According to PBEsol, Ge5Si9 (R3m) has an elastic Debye temperature of 487.7 K.
At the PBEsol level, Cd4S2SeTe (Pm) shows an elastic Debye temperature of 185.7 K.
At the PBE level, ordered AlAs0.5Sb0.5 (P-4m2) shows an elastic Debye temperature of 324.7 K.
At the PBE level, Li2Ag (P6/mmm) shows an elastic Debye temperature of 235.9 K.
At the r²SCAN level, L12 Ni3Fe (Pm-3m) shows an elastic Debye temperature of 523.3 K. When Ni3Fe (phase not stated) is measured, the Debye temperature is 400 K (calorimetric, approximate value, specific heat).
At the r²SCAN level, BaBe3O4 (P-62c) shows an elastic Debye temperature of 647.6 K.
At the r²SCAN+D3(BJ)-ATM level, ordered Hf0.75Zr0.25N (Cmmm) shows an elastic Debye temperature of 536.0 K.
According to MACE-MPA-0 (machine-learned potential), In2GaP2As (Imm2) has an elastic Debye temperature of 282.1 K.